Simulation summary

[DFT-r2SCAN] GdTaO4 (P2/c): bulk modulus K = 159 GPa
[DFT-r2SCAN] BaPd6TiSe2S6 (R-3): bulk modulus K = 101 GPa
[DFT-r2SCAN] LiSi3N4 (Pbcn): bulk modulus K = 161 GPa
[r2SCAN+U] tetragonal Be2CuO3 (P42/mmc, No. 131): bulk modulus K = 204 GPa
[r2SCAN+U] orthorhombic MoMgO3 (Cmcm, No. 63): bulk modulus K = 165 GPa
[r2SCAN+rVV10] trigonal B2PS (P-3m1, No. 164): bulk modulus K = 77 GPa
[DFT-PBEsol] hexagonal Pd8NiSr3 (P-6m2, No. 187): bulk modulus K = 110 GPa
[DFT-r2SCAN] cubic Al2ZnSe4 (Fd-3m, No. 227): bulk modulus K = 76 GPa [experimental value: Al2ZnSe4 (defect chalcopyrite, I-4): bulk modulus 43.7 GPa (second-order Birch-Murnaghan fit, high-pressure X-ray diffraction)]
[r2SCAN+U] orthorhombic ZrMnO3 (Pnma, No. 62): bulk modulus K = 174 GPa
[r2SCAN+U+rVV10] Ca3Cu8O11 (P2/m): bulk modulus K = 119 GPa
[DFT-PBEsol] monoclinic Fe2CaSrAs3P (Pm, No. 6): bulk modulus K = 78 GPa
[DFT-r2SCAN] orthorhombic V6Sr5O18 (Cmmm, No. 65): bulk modulus K = 182 GPa
[DFT-r2SCAN] trigonal Sn2Pb2CaBa (P-3m1, No. 164): bulk modulus K = 36 GPa
[DFT-r2SCAN] rhombohedral Rh2Ru2Cr (R-3m, No. 166): bulk modulus K = 253 GPa
[DFT-r2SCAN] orthorhombic RhTe3 (Pnnm, No. 58): bulk modulus K = 63 GPa
[DFT-r2SCAN] orthorhombic Tc5Re4Ge (Amm2, No. 38): bulk modulus K = 327 GPa
[r2SCAN+U] Li3MnAl3O7 (R3m): bulk modulus K = 146 GPa
[r2SCAN+U] MnSiO3 clinopyroxene: bulk modulus K = 83 GPa [experimental value: bulk modulus 102 GPa (clinopyroxene P21/c)]
[DFT-r2SCAN] hexagonal RbAgNO3F (P-6m2, No. 187): bulk modulus K = 35 GPa
[DFT-r2SCAN] tetragonal Ga4Co8Fe3Ta (P4/mmm, No. 123): bulk modulus K = 195 GPa
[r2SCAN+U] triclinic Co3As2O8 (P-1, No. 2): bulk modulus K = 79 GPa
[r2SCAN+U+rVV10] CdMnGeO4 (P4122): bulk modulus K = 163 GPa
[DFT-r2SCAN] tetragonal VTiSr2N4 (P4mm, No. 99): bulk modulus K = 132 GPa
[DFT-r2SCAN] MnIr3 (R-3m): bulk modulus K = 286 GPa
[DFT-r2SCAN] TiCo2Be (P4/mmm): bulk modulus K = 169 GPa
[r2SCAN+U] monoclinic Fe3NiO5F (P21, No. 4): bulk modulus K = 193 GPa
[DFT (LDA)] Th3SeS2 (P-3m1): bulk modulus K = 129 GPa
[r2SCAN+U] monoclinic Cr2Ho5O12 (C2, No. 5): bulk modulus K = 174 GPa
[DFT-r2SCAN] orthorhombic Zr2Sc2O7 (Amm2, No. 38): bulk modulus K = 206 GPa
[DFT-r2SCAN] monoclinic AuBiO2 (C2/m, No. 12): bulk modulus K = 39 GPa
[r2SCAN+rVV10] orthorhombic CuKS (Cmcm, No. 63): bulk modulus K = 23 GPa
[DFT-r2SCAN] orthorhombic SnZrSe3 (Pnma, No. 62): bulk modulus K = 20 GPa